With HSE06@PBE, we obtain for Ga2InP3 (No. 8) (+2.25% [100] uniaxial strain) a computed lowest direct bandgap of 1.866 eV.
With DFT-PBE, we obtain for hexagonal nickel antimonide a mean density of states in a window of roughly ±0.2 eV centred on EF of 0.546 states/eV per atom and a mean Fermi velocity ⟨vF⟩ of 5.950 10⁵ m/s.